Computed values

Compound  Symmetry  Case  Method  Result
Bi2GaO5  C2/c  (11-1) slab  DFT (r2SCAN)  surface energy 0.59 J m⁻²
Pr4SbTe3  I4/mmm  (100) slab  DFT (r2SCAN)  molecular NH3 adsorption energy (DFT, r2SCAN) -0.88 eV
Cs4OsO4  C2/m  -  DFT (r2SCAN)  shear modulus G 12 GPa; modulus of elasticity 32 GPa
K2Zn2Mo3O12  P2_1/c  -  r2SCAN+U  shear modulus G 20 GPa; modulus of elasticity 51 GPa